Q: What does DFT (LDA) give for a parallel bilayer of WSi2N4 sliding from AbBcBbA BcCaCcB to AbBcBbA CaAbAaC stacking (at +2% biaxial strain, sites lettered from the bottom, anions in capitals) (remark: not checked against measurements)?
A: The FK-model line energy of a shear stacking boundary is 1.584 eV/nm, the tensile DW energy (FK model) is 2.601 eV/nm and the domain wall (DW) width (tensile type, Frenkel-Kontorova estimate) is 11.80 nm.

Q: What does r²SCAN+rVV10 give for a bilayer of α-In2Se3-type In2S3 (fourfold side down) on α-In2Se3-type In2S3 (fourfold side up) sliding from AcBbA BcCaB to AcBbA CaAbC stacking (at +2% biaxial strain, sites lettered from the bottom, anions in capitals) (remark: not checked against measurements; a layer's own planes slip at some shifts, so it may keep its form only by symmetry)?
A: The FK-model line energy of a shear stacking boundary is 0.733 eV/nm, the tensile DW energy (FK model) is 1.332 eV/nm and the domain wall (DW) width (tensile type, Frenkel-Kontorova estimate) is 5.90 nm.

Task: estimate the r²SCAN+rVV10 result for a bilayer of BiTeI (I-Bi-Te from the bottom) on BiTeI (Te-Bi-I from the bottom) sliding from AbC AcB to AbC BaC stacking (stacking written from the bottom layer up, anion sites capitalized) (remark: not checked against measurements).
Answer: FK-model line energy of a shear stacking boundary 0.450 eV/nm, tensile DW energy (FK model) 0.750 eV/nm and domain wall (DW) width (tensile type, Frenkel-Kontorova estimate) 5.55 nm

Task: estimate the DFT (LDA) result for a parallel bilayer of GaSe-type AlSe sliding from AbbA BccB to AbbA CaaC stacking (sites lettered from the bottom, anions in capitals) (remark: not checked against measurements).
Answer: FK-model line energy of a shear stacking boundary 0.621 eV/nm, tensile DW energy (FK model) 1.012 eV/nm and domain wall (DW) width (tensile type, Frenkel-Kontorova estimate) 7.30 nm

Q: What does optB86b-vdW give for a bilayer of PtSSe (S-Pt-Se from the bottom) on PtSSe (Se-Pt-S from the bottom) sliding from AcB CaB to AcB AbC stacking (stacking written from the bottom layer up, anion sites capitalized) (remark: not checked against measurements; sensitive to the choice of valence shells)?
A: The FK-model line energy of a shear stacking boundary is 0.926 eV/nm, the tensile DW energy (FK model) is 1.538 eV/nm and the domain wall (DW) width (tensile type, Frenkel-Kontorova estimate) is 4.58 nm.

Q: What does r²SCAN+rVV10 give for a bilayer of BiTeCl (Cl-Bi-Te from the bottom) on BiTeCl (Te-Bi-Cl from the bottom) sliding from AbC AcB to AbC BaC stacking (stacking written from the bottom layer up, anion sites capitalized) (remark: not checked against measurements)?
A: The FK-model line energy of a shear stacking boundary is 0.596 eV/nm, the tensile DW energy (FK model) is 0.974 eV/nm and the domain wall (DW) width (tensile type, Frenkel-Kontorova estimate) is 4.33 nm.